crystal, system, theory, remark, result
MoOCl4* → MoCl4* + O* on Mo(110) precovered with 5.3 CO/nm², 1.12 nm² cell, harmonic transition-state theory on optB88-vdW//rev-vdW-DF2, "the same calculation in rev-vdW-DF2 missed its lab check on clean surfaces' barriers; a pose with a barely broken bond is lower; an adsorbed state may be short-lived; it may split as it lands; the saddle has no imaginary mode on a rigid slab; the layer rearranges into a higher form than its reference, and a lower one may exist; may be too fast, as any rise to the separated fragments isn't counted; further bonds break past the saddle", decadic logarithm of the forward rate coefficient in s⁻¹ at 200 °C 12.8; decadic logarithm of the forward rate coefficient in s⁻¹ at 300 °C 12.7; decadic logarithm of the forward rate coefficient in s⁻¹ at 400 °C 12.7
biaxially strained (+3.0%) clean Si(001)-(2×1), "neutral S atom on Si's site, 2.51 nm² cell", r2SCAN+rVV10, "a bare dimer is flat rather than buckled in some state; on this stretched face a flat dimer may be lower; the reference's carrier lies at the surface, so it depends on that one's depth", "average bond length between S in the outermost atomic layer and its host neighbors 2.36 Å; mean nearest-neighbour S–host distance in the third atomic layer, below a dimer row 2.38 Å"
one-layer CuBiP2S6 sheet adopting the CuInP2S6 structure, "relaxed from a polar start, dipole pointing up", r2SCAN+rVV10, this method missed its lab check, height of the mobile cation above the mid-plane of the layer 1.355 Å
non-crystalline GeSe, "reaction Ge-Ge + NH3 → Ge-NH2 + H-Ge of one molecule with one Ge-Ge bond, at one 2.5 Å bond picked for a low transition state, with the attacked Ge bonded to 4 Ge, and the leaving Ge to 3 Se and 1 Ge at angles of 92°, 93° and 148° to the bond, before the molecule comes", r2SCAN+rVV10, a learned potential made the glass, q_Bader(attacked Ge) 0.08 e; Bader charge of the leaving germanium 0.71 e